Calculated properties

SrOs2O6 [P-31m, No. 162] by DFT-PBEsol => bulk elastic modulus 100 GPa
Ca2AlGeAs [P2_1/m, No. 11] by DFT-PBEsol => bulk elastic modulus 50 GPa
Ba4ZnCd3O4S4 [Cm] by SevenNet-0+D3(BJ) (machine-learned potential) => bulk elastic modulus 56 GPa
LaRhGa3 [I4mm, No. 107] by DFT-PBEsol => bulk elastic modulus 95 GPa
Cd4FeOTe4 [I-4, No. 82] by SevenNet-l3i5 (machine-learned potential) => bulk elastic modulus 35 GPa
Ca4SnP [P4/mmm, No. 123] by DFT-PBEsol => bulk elastic modulus 39 GPa
MgSnZn2O4 [Cm, No. 8] by DFT-PBEsol => bulk elastic modulus 92 GPa
Mo8Ru [I4/mmm, No. 139] by PET-OMAD-S (machine-learned potential) => bulk elastic modulus 264 GPa
Au2AgSn4 [R-3m, No. 166] by PET-OMat-S (machine-learned potential) => bulk elastic modulus 62 GPa
La2CoAuC [P4/mmm, No. 123] by DFT (r2SCAN) => bulk elastic modulus 101 GPa
Sr2GaSiN [P2_1/m, No. 11] by PET-OMat-S (machine-learned potential) => bulk elastic modulus 50 GPa
Ag3Br4Cl [Cm, No. 8] by PET-OMat-S (machine-learned potential) => bulk elastic modulus 11 GPa
Sc6Rh5Ge [Immm, No. 71] by DFT-PBEsol => bulk elastic modulus 141 GPa
Al2MnWO8 [Cmmm] by DFT-PBEsol => bulk elastic modulus 216 GPa
Ag2GeTe3 [Cmc21] by DFT-PBEsol => bulk elastic modulus 47 GPa
Mg2Rh2Zn [P4/mbm] by DFT-PBEsol => bulk elastic modulus 110 GPa
Sr3Ni [P6_322, No. 182] by SevenNet-l3i5 (machine-learned potential) => bulk elastic modulus 17 GPa
BaPbTiSnO6 [Pmmm] by hybrid DFT (HSE06) => bulk elastic modulus 178 GPa
Mg5Se2S2Te [Cm, No. 8] by PET-OMAD-S (machine-learned potential) => bulk elastic modulus 64 GPa
Mn2FeGa [Fm-3m] by DFT-PBEsol => bulk elastic modulus 180 GPa
Ge9C [Imm2] by PET-MAD-S 1.6 (machine-learned potential) => bulk elastic modulus 75 GPa
Sr2PdAg3Zn4 [P-4m2, No. 115] by PET-OMAD-S (machine-learned potential) => bulk elastic modulus 62 GPa
GaPOS3 [P1, No. 1] by HISS => bulk elastic modulus 29 GPa
La3Pt2NiSn3 [P-62m, No. 189] by PET-OMat-S (machine-learned potential) => bulk elastic modulus 87 GPa